At the PET-OMat-S (machine-learned potential) level, A15 PbV3 in No. 223 shows a frequency of the lowest Γ-point optical mode (negative values denote imaginary frequencies) of 65.95 1/cm.